## uncovered (0001) face of cobalt, surface Co atom (bonded to 9 Co, and to I and Hf of the adsorbate; level with the adsorbate-free surface's top heavy atom; one of 2 alike) beside intact adsorbed HfI4, areal coverage of 1.19 per square nanometer
RPBE ΔSCF on r²SCAN+rVV10 geometries results
remark: its lab check passed, but had no case like this; its calibration, in a metal, may not carry over; about the mean of a spin-split line
Co 2p3/2 binding energy (referenced to the Fermi level, calibrated to one measured line): 778.13 eV